First-principles data

Compound  Symmetry  Case  Functional  Remark  Result
GaF₃(01-12) with one added GaF₃ unit  -  reaction GaCl2* + F* + HCl(g) → GaCl3* + HF(g) at the added Ga atom (originally bonded to 6 F), A = 2.01 nm² per surface cell  ωB97M-V//r²SCAN+rVV10  not checked against measurements  reaction energy of the ligand's uptake -0.04 eV
first intermediate in the aqueous cleavage of the Hf-N bond of Hf(NH2)3-NHHf(NH2)3 (a cluster model of a nitrogen-rich nitride of Hf) by H3PO4  -  3 further explicit waters, etchant at 1 mol/L, a path on which the metal first binds the new group; at this point: with the bond whole and a new group other than water on the metal  ωB97M-V/SMD//B3LYP-D4  -  Hf-N Wiberg bond order (bond to the leaving group) 0.93; intrinsic atomic orbital charge on the central Hf 1.61 e; intrinsic atomic orbital charge on the leaving N -1.03 e
Mo  -  point defect Ta_Mo  DFT-r2SCAN  the same calculation in PBEsol missed its lab check  isotropic principal value of the elastic dipole (positive if it expands the crystal) 3.4 eV
RhSi  No. 198  point defect Nᵢ  PBEsol + defect scattering theory  not checked against measurements; only the initial slope, as a whole at.% may add far less; may not be converged with the cell's size  residual resistivity in the dilute limit 429 μΩ cm per at.%
dried a-SiO₂ slab with a free OH coverage of 1.4 nm⁻² and strained Si exposed at the surface  -  C atom (bonded to 2 C and N) of intact adsorbed aniline, θ = 0.69 nm⁻²  r²SCAN on r²SCAN+rVV10 geometries  one small patch, and a learned potential made the glass; the surface is metastable, as it has a lower form  Bader charge of C (ground state) 0.19 e; Bader charge of C (with the core hole, counting its charge) -0.89 e; adsorbate's gain of Bader electrons with the core hole (which overstates the charge transfer) 0.10
AbA-BcB-AbA-stacked MoSe₂/WSe₂/MoSe₂ heterotrilayer  -  stacking notation starts at the bottom, capitals mark anions, common in-plane lattice imposed on the layers  rev-vdW-DF2  not checked against measurements  calculated band gap 1.03 eV
the reaction Al(dmap)(CH3)2* → Al(dmap)(CH3)* + CH3* on Al/Ni-terminated NiAl(110)  -  dmap: 1-dimethylamino-2-propoxide  harmonic transition-state theory on RPBE//rev-vdW-DF2  -  log10 of the backward rate constant in s⁻¹ (300 °C, per site at unit coverages) 8.1; log10 of the reaction probability per collision from the gas (300 °C) -12.2
amorphous InGaZnO₄ with a low mass density of 5.53 g cm⁻³  -  Zn atom (bonded to 3 O; to 4 O without the defect; 3.77 Å from the defect) at interstitial H (charge -1; as a hydroxyl; nearest metals Ga at 2.4 Å, Ga at 2.5 Å, Zn at 2.5 Å, Zn at 2.7 Å and In at 2.9 Å)  HSE06 on r²SCAN geometries  such values missed their lab check; a learned potential made the glass; metals trap two of the electrons, and in HSE06 such forms are almost never as stable as charge +1; includes a lasting rearrangement of the glass  quadrupole coupling C_Q of ⁶⁷Zn 44.1 MHz
gaseous CH3Br  -  -  PBE0-D3(BJ)  -  C-H distance (centre to ligand) 1.085 Å; C-Br distance (centre to ligand) 1.932 Å; intrinsic atomic orbital charge on the central C -0.57 e; Bader charge on the central C 0.00 e
N₂H₄ on 1L h-BN, free-standing  -  non-dissociative adsorption, θ = 0.74 nm⁻²  r²SCAN+rVV10  -  net Bader charge on the adsorbate 0.00 e; vacuum level shift on adsorption -0.05 eV
bare Ru(0001)  -  reaction MoO2Cl2 → MoO2Cl2* (between the inhibitors) at a full inhibitor layer of ethanol (bound by EtOH → C2H5O* + ½ H2; 5.7 per nm²), less one molecule per cell,, 1.57 nm² cell  r²SCAN+rVV10  not checked against measurements; the inhibitors move aside, over an unknown barrier  reaction energy (from the separated reactants to the adsorbed products) -2.58 eV
single gas-phase pair of neutral S and Bi atoms  -  lowest electronic state found, unrestricted calculation  scalar-relativistic ωB97M-V  unlike r2SCAN's  net number of unpaired spins (0.6 Å apart) 1
amorphous InGaZnO_x (In/Ga/Zn molar ratio 1/1/2)  -  Ga atom (bonded to 4 O at 1.83 to 1.90 Å) (the lower in coupling of 2 such), sample 5, generated by quenching, no defect introduced  DFT-r2SCAN  such values missed their lab check; a learned potential made the glass  quadrupole coupling C_Q of ⁷¹Ga -13.6 MHz; field-gradient asymmetry η 0.67
amorphous Si3N4 with 4.3 NH2 and 4.3 NH per nm²  -  H2 adsorbed on a full inhibitor layer of CF3COOH (bound by CF3COOH + NH2* → C2O2F3* + NH3; 3.4 per nm²), 1.16 nm² cell  optB88-vdW//r²SCAN+rVV10  r2SCAN+rVV10 missed its lab check on layers' densities and losses; one patch of a glass that a learned potential made; the slab has a lower form  molecular adsorption energy (negative if bound) -0.16 eV
amorphous In₂O₃  -  In atom (bonded to 6 O at 2.14 to 2.30 Å), sample 2, generated by quenching, no defect introduced  r²SCAN with semicore states  such values missed their lab check, which had only other elements; a learned potential made the glass  quadrupole coupling C_Q of ¹¹⁵In -144 MHz
3-layer WSe₂ with AbA BcB CbC stacking  -  stacking notation starts at the bottom, capitals mark anions  optB86b-vdW  not checked against measurements  mean electrostatic potential at layer 2's atoms minus layer 1's (from the bottom) -40.2 mV; mean electrostatic potential at layer 3's atoms minus layer 2's (from the bottom) -9.8 mV
zinc-blende GaAs  F-43m  F on As's site, neutral, F relaxed off the site, like an interstitial beside a vacancy, 1e20 defects/cm³  PBEsol (partly with r²SCAN force constants) + T-matrix and Boltzmann transport  the same calculation in r2SCAN missed its lab check  reduction of the lattice thermal conductivity at 300 K 53 %; added thermal resistivity at 300 K 32 m K/kW
H(ads) on Ir(111) with an existing CH₂CHCH₂ coverage of 1.9 nm⁻²  -  lateral cell area: 1.03 nm²  rev-vdW-DF2  this method missed its lab check on clean surfaces  formation energy (against H2(g)) -0.44 eV; change in adsorption energy from the clean surface (positive if weaker) 0.06 eV
amorphous HfO₂ with an unpassivated surface  -  ligand transfer O* + COCl2 → O-COCl* + Cl*, which hands Cl to a top Hf atom (originally bonded to 5 O), A = 1.19 nm² per surface cell  transition-state theory on rev-vdW-DF2//r²SCAN+rVV10  not checked against measurements; one patch of a glass that a learned potential made  log10 of the rate constant of crossing the barrier in s⁻¹ (from the adsorbed state, 150 °C) 8.7; log10 of the rate constant of crossing the barrier in s⁻¹ (from the adsorbed state, 250 °C) 9.4; log10 of the rate constant of crossing the barrier in s⁻¹ (from the adsorbed state, 350 °C) 10.0
SiI₂(ads) → SiI(ads) + I(ads) on Ni-terminated δ-Ni₂Si(100) (axes b < a < c)  -  -  harmonic transition-state theory on r²SCAN+rVV10//rev-vdW-DF2  the same calculation in rev-vdW-DF2 missed its lab check on barriers; the saddle has no imaginary mode on a rigid slab  log10 of the reaction probability per collision from the gas (300 °C) 0.0
EI fragmentation PdCl + e⁻ → Cl⁺ + Pd + 2e⁻ in the gas phase  -  -  CCSD(T)//ωB97X-D3(BJ)  not checked against measurements  thermochemical threshold energy at 0 K 15.76 eV
Si vacancy on Si/W-terminated W5Si3-type W5Si3(101)  -  surface reconstruction not considered  RPBE  not checked against measurements; its lowest form is W vacancy plus W on Si's site; uses lower magnetic states in which it wasn't relaxed; another, rearranged cut of this plane is lower; this ideal face wouldn't be stable in equilibrium  effective formation energy (against the bulk, stoichiometric crystal at 300 °C) 1.80 eV
an isolated pair of neutral Li and I atoms  -  lowest electronic state found, relative to the separate atoms  scalar-relativistic CCSD(T)  not checked against measurements  interaction energy (0.4 Å apart) 672.1 eV; interaction energy (0.45 Å apart) 503.1 eV; interaction energy (0.5 Å apart) 384.6 eV; interaction energy (0.6 Å apart) 230.4 eV; interaction energy (0.7 Å apart) 140.7 eV; interaction energy (0.8 Å apart) 88.28 eV
bare W(110)  -  reaction C6H13S* → C6H12 + SH* at a full inhibitor layer of hexanethiol (bound by HexSH → C6H13S* + ½ H2; 6.1 per nm²), 1.48 nm² cell  rev-vdW-DF2//r²SCAN+rVV10  r2SCAN+rVV10 missed its lab check on layers' densities and losses; the reference surface relaxed to a lower form; the saddle may be that of another motion  activation barrier 1.74 eV